HSE06+rVV10 on r2SCAN+rVV10 geometries predicts that a single W atom on free-standing graphene with an O-doped divacancy (4 rim C atoms replaced by O) (remark: the same calculation in r2SCAN+rVV10 missed its lab check; a lower state that displaces an atom of the sheet isn't counted) has a binding energy at the most stable site, relative to the free atom (positive = bound) of 3.45 eV and a ΔE at the most stable site, relative to an adatom on the defect-free sheet of -2.90 eV.

r2SCAN+rVV10 gives Pb single atom on pristine 1T-phase HfSe2 monolayer, free-standing (remark: this method missed its lab check; may not be converged) a binding energy at the most stable site, relative to the free atom (positive = bound) of 1.85 eV, a saddle-point energy for passing through, measured from the free-atom limit of 2.24 eV, an energy of the Pb atom at its global minimum site, bulk Pb as reference of 1.25 eV and an energy of the penetration transition state referenced to bulk Pb of 5.34 eV.

HSE06+rVV10 on r2SCAN+rVV10 geometries predicts that one Al atom on free-standing monolayer 1H-MoS2 with two S vacancies, one in each face and as close as they can be, at 6% biaxial tension (remark: the same calculation in r2SCAN+rVV10 missed its lab check) has a binding energy at the most stable site, relative to the free atom (positive = bound) of 5.07 eV, a saddle-point energy for passing through, measured from the free-atom limit of -4.74 eV, a ΔE at the most stable site, relative to an adatom on the defect-free sheet of -2.33 eV and a ΔETS for passing through the sheet (ref. adatom on pristine sheet) of -1.99 eV.

HSE06+rVV10 on r2SCAN+rVV10 geometries gives one Ti atom on free-standing graphene with a six-atom hole (one ring) whose 6 rim atoms are replaced by N (remark: the same calculation in r2SCAN+rVV10 missed its lab check) a binding energy at the most stable site, relative to the free atom (positive = bound) of 6.35 eV and a ΔE at the most stable site, relative to an adatom on the defect-free sheet of -5.01 eV.

rev-vdW-DF2 on r2SCAN+rVV10 geometries gives Pd single atom + V_S(top) in free-standing 1T-TiS2 monolayer (remark: the same calculation in r2SCAN+rVV10 missed its lab check) a binding energy at the most stable site, relative to the free atom (positive = bound) of 3.23 eV, a saddle-point energy for passing through, measured from the free-atom limit of -2.14 eV, a ΔE at the most stable site, relative to an adatom on the defect-free sheet of 0.18 eV and a ΔETS for passing through the sheet (ref. adatom on pristine sheet) of 1.27 eV.

HSE06+rVV10 on r2SCAN+rVV10 geometries gives Zn single atom on pristine 1T-phase PtSe2 monolayer, free-standing (remark: the same calculation in r2SCAN+rVV10 missed its lab check; may not be converged) a binding energy at the most stable site, relative to the free atom (positive = bound) of 0.60 eV and a saddle-point energy for passing through, measured from the free-atom limit of 1.43 eV.

RPBE on r2SCAN+rVV10 geometries predicts that Cu adatom on free-standing 1H-MoSe2 monolayer with a MoSe_3 vacancy cut from the upper face, one Mo removed with three of its Se neighbours (remark: the same calculation in r2SCAN+rVV10 missed its lab check) has a binding energy at the most stable site, relative to the free atom (positive = bound) of 3.01 eV, a saddle-point energy for passing through, measured from the free-atom limit of -2.96 eV, a ΔE at the most stable site, relative to an adatom on the defect-free sheet of -2.34 eV and a ΔETS for passing through the sheet (ref. adatom on pristine sheet) of -2.29 eV.

r2SCAN+rVV10 gives one Al atom on free-standing graphene with a divacancy whose 4 rim atoms are replaced by O (remark: this method missed its lab check) a binding energy at the most stable site, relative to the free atom (positive = bound) of 1.93 eV, a saddle-point energy for passing through, measured from the free-atom limit of -0.32 eV, an energy of the Al atom at its global minimum site, bulk Al as reference of 1.80 eV, an energy of the penetration transition state referenced to bulk Al of 3.41 eV, a ΔE at the most stable site, relative to an adatom on the defect-free sheet of -0.86 eV and a ΔETS for passing through the sheet (ref. adatom on pristine sheet) of 0.75 eV.

HSE06+rVV10 on r2SCAN+rVV10 geometries predicts that single Zr atom on free-standing graphene with a C monovacancy (remark: the same calculation in r2SCAN+rVV10 missed its lab check) has a binding energy at the most stable site, relative to the free atom (positive = bound) of 8.79 eV, a saddle-point energy for passing through, measured from the free-atom limit of -3.60 eV, a ΔE at the most stable site, relative to an adatom on the defect-free sheet of -6.78 eV and a ΔETS for passing through the sheet (ref. adatom on pristine sheet) of -1.60 eV.

HSE06+rVV10 on r2SCAN+rVV10 geometries predicts that one Ga atom on unsupported monolayer h-BN with a four-atom pore (one N and its three neighbours missing) (remark: the same calculation in r2SCAN+rVV10 missed its lab check) has a binding energy at the most stable site, relative to the free atom (positive = bound) of 6.74 eV and a ΔE at the most stable site, relative to an adatom on the defect-free sheet of -6.43 eV.

rev-vdW-DF2 on r2SCAN+rVV10 geometries gives one Mn atom on free-standing monolayer 1T-PtSe2 with one Se vacancy in the upper face (remark: the same calculation in r2SCAN+rVV10 missed its lab check) a binding energy at the most stable site, relative to the free atom (positive = bound) of 3.99 eV and a ΔE at the most stable site, relative to an adatom on the defect-free sheet of -2.08 eV.

DFT-r2SCAN predicts that interstitial O paired with Al substituting for Cu in copper (Fm-3m, no. 225) (supercell of 108 sites, d_pair = 1.73 Å, no host neighbors in common, CN(O–Cu) = 3) (remark: not checked against measurements) has a pair binding energy (positive when binding is favorable) of 0.433 eV.